When the reaction HfCp(NMe2)3 → C11H22HfN3* + H* (by C-H scission; HfCp(NMe2)3 = (cyclopentadienyl)tris(dimethylamido)hafnium) at a full inhibitor layer of butyltrihydroxysilane (bound by Si(nBu)(OH)3 → SiC4H11O3* + ½ H2; 5.4 per nm²), less one molecule per cell, on bare Cu(111) (1.48 nm² cell, gas at 10 Pa) is calculated with transition-state theory on optB88-vdW//r2SCAN+rVV10 (remark: not checked against measurements; a surface atom is drawn up, over an unknown barrier; from a constrained structure, not a true saddle; the final products' energy is unknown; the inhibitors move aside, over an unknown barrier; the reference layer relaxed to a lower form; with estimated vibrations), the log10(net TOF / s⁻¹) at 150 °C, without competing reactions is -32.7, the log10(net TOF / s⁻¹) at 250 °C, without competing reactions is -27.0 and the log10(net TOF / s⁻¹) at 350 °C, without competing reactions is -23.0.